{"formula": "MgPb", "case": "slab cut parallel to the (100) plane, ~11 Å thick, indexed on the ordered crystal's axes, outermost Mg replaced by Zn", "xc": "PBEsol", "density of states within about 0.2 eV of the Fermi level [states/eV per atom]": 0.430}
{"formula": "HfTaC2", "sg": "R-3m, rhombohedral", "xc": "optB88-vdW", "density of states within about 0.2 eV of the Fermi level [states/eV per atom]": 0.279, "mean Fermi velocity [10⁵ m/s]": 7.455}
{"formula": "ZrTiCoSi2", "sg": "I-4m2, tetragonal", "xc": "PBE", "density of states within about 0.2 eV of the Fermi level [states/eV per atom]": 0.869, "spin polarisation near the Fermi level [%]": 39.33, "largest spin moment on one atom [μB]": 0.751}
{"formula": "TaPbSe2", "sg": "P-6m2, hexagonal", "case": "(11-20) slab, film 8.5 angstroms in thickness", "xc": "LDA", "remark": "doubtful", "density of states within about 0.2 eV of the Fermi level [states/eV per atom]": 0.333}
{"formula": "Mn2RuGe", "sg": "Ama2", "xc": "RPBE", "remark": "doubtful", "density of states within about 0.2 eV of the Fermi level [states/eV per atom]": 0.501, "spin polarisation near the Fermi level [%]": 84.28, "largest spin moment on one atom [μB]": 2.922}
{"formula": "Ta3Ge4Si2", "sg": "C222, orthorhombic", "xc": "PBEsol", "density of states within about 0.2 eV of the Fermi level [states/eV per atom]": 0.382}
{"formula": "NbS2", "sg": "P63/mmc", "xc": "PBEsol", "density of states within about 0.2 eV of the Fermi level [states/eV per atom]": 0.848}
{"formula": "PtCoO2", "sg": "R-3m, rhombohedral", "xc": "r²SCAN", "density of states within about 0.2 eV of the Fermi level [states/eV per atom]": 0.131}
{"formula": "TaVWSi6", "sg": "I4mm, tetragonal", "case": "(110) slab, film 9.0 angstroms in thickness", "xc": "BLYP", "density of states within about 0.2 eV of the Fermi level [states/eV per atom]": 0.717}
{"formula": "Sb", "case": "slab cut parallel to the (0001) plane, ca. 7 Å thick, outermost antimony exchanged for tin", "xc": "PBEsol", "density of states within about 0.2 eV of the Fermi level [states/eV per atom]": 0.782}
{"formula": "NbW2Mo3", "sg": "Cmm2", "case": "(010) surface, 6.8 Å film", "xc": "r²SCAN", "density of states within about 0.2 eV of the Fermi level [states/eV per atom]": 0.828}
{"formula": "Pt2STe", "sg": "R3m, rhombohedral", "case": "atomically thin sheet, 4 ML", "xc": "LDA", "density of states within about 0.2 eV of the Fermi level [states/eV per atom]": 0.521}
{"formula": "ReSSe", "sg": "R3m, rhombohedral", "case": "atomically thin sheet, 2 ML", "xc": "LDA", "density of states within about 0.2 eV of the Fermi level [states/eV per atom]": 0.677}
{"formula": "CoFe", "sg": "P-6m2, hexagonal", "case": "(11-20) slab, film 7.3 angstroms in thickness", "xc": "PBEsol", "density of states within about 0.2 eV of the Fermi level [states/eV per atom]": 1.017, "spin polarisation near the Fermi level [%]": -71.78, "largest spin moment on one atom [μB]": 2.918}
{"formula": "TiCu", "case": "(11-20) film, about 8 Å thick, with Nb for the outermost Ti", "xc": "PBE", "density of states within about 0.2 eV of the Fermi level [states/eV per atom]": 1.070}
{"formula": "W6Mo", "sg": "C2/m, monoclinic", "case": "(110) slab, film 4.3 angstroms in thickness", "xc": "PBEsol", "density of states within about 0.2 eV of the Fermi level [states/eV per atom]": 0.971}